Simulation summary

C14 Os₂Pu was studied in r2SCAN, where its theoretical band gap equals 0.00 eV.
Within r2SCAN, Pd9CuAu2 (P4/mmm) is found to have a theoretical band gap of 0.00 eV.
Within r2SCAN+rVV10, CdCl₈Ge₂Sn (#2) is found to have a theoretical band gap of 2.78 eV.
Al₂Cu₂Sr (#129) was studied in r2SCAN, where its theoretical band gap equals 0.00 eV.
Within HSE06, C6H8Cl2O4Pb2 (P21/c) is found to have a theoretical band gap of 4.95 eV.
Within HSE06, Br₂Cl₄K₂Pd (#139) is found to have a theoretical band gap of 1.57 eV.
TlTbS2 (R-3m) was studied in GW (G0W0@r2SCAN) (remark: 4f levels left out), where its theoretical band gap equals 2.63 eV.
AgCs₂KO₂ (#58) was studied in HSE06, where its theoretical band gap equals 3.11 eV.
Within HSE06, At₂SnY₂ (#166) is found to have a theoretical band gap of 0.35 eV.
Within r2SCAN+U+rVV10, Br₁₂Mn₅Pb (#12) is found to have a theoretical band gap of 3.53 eV.
Within r2SCAN, Na2PdF5 (C2/m) is found to have a theoretical band gap of 1.20 eV.
AlAu₂Sr₂ (#12) was studied in r2SCAN, where its theoretical band gap equals 0.00 eV.